Computed values

At the rev-vdW-DF2 level, SnHf2S2Se4 (space group P3m1) shows a volume per atom of 24.3 Å3/atom.